DFT results

Ga$_{2}$OY$_{4}$ [#11] by DFT (r2SCAN) => average distance from Ga to its 8 nearest neighbors 3.140 Å